VPd2Zn (P4/mmm), on the lattice of VNi2Zn | DFT (r2SCAN) | lowest zone-centre optic mode frequency (negative when imaginary) 147.4 cm-1
CaSc2Rh3 (P4/mmm) | hybrid DFT (HSE06) | N(E) within ~0.2 eV of E_F 0.288 states/eV per atom | Hill shear modulus 54.51 GPa | modulus of elasticity (Hill average) 140.8 GPa | C11 215.4 GPa | C12 72.68 GPa | C13 61.70 GPa
Cd5OSe4 (I-4m2) | optB86b-vdW (remark: doubtful: it includes the strain energy of another functional's geometry) | formation enthalpy -0.62 eV atom⁻¹
CsLiPtF6 (P312) | hybrid DFT (HSE06) | formation enthalpy -2.26 eV atom⁻¹
ordered Sc0.75Al0.25N (Pm-3m), +1.5% biaxial strain in the (001) plane | hybrid DFT (HSE06) | calculated minimum direct energy gap 1.431 eV | E_strained − E_unstrained 6.391 meV atom⁻¹ | average in-plane stress (tensile positive) 6.347 GPa
AgHg2GaSeS3 (Cm) | PET-OMAD-S (machine-learned potential) | average volume per atom 23.9 A^3/atom
B3N2P (P3m1) | DFT (PBEsol) | average volume per atom 7.6 A^3/atom
Pt2B (P4/mmm) | DFT (r2SCAN) | crystal density 17.14 g/cc | average nearest-neighbor distance 2.328 Å | a 3.799 Å | c-axis lattice parameter 2.692 Å | mean bond length between the Pt site and its 15 nearest neighbours 2.963 Å